Calculations on Am2CuMnO6 (space group P21/c) with r²SCAN+U yield a calculated energy gap of 0.00 eV.